First-principles data

clean monoclinic HfO₂(-111) slab, surface Hf atom (bonded to 6 O, and to N of the adsorbate; 0.8 Å below the adsorbate-free surface's top heavy atom; one of 2 alike) beside intact adsorbed SiH2(NHtBu)2, at a coverage of 0.76/nm²
functional: HSE06 ΔSCF on r2SCAN+rVV10 geometries
remark: its lab check passed, but had no case like this; at best metastable, as a reacted form is lower; less sure for a transition metal in a compound
E_B(Hf 4f7/2) − E_B(substrate Hf 4f7/2): -0.02 eV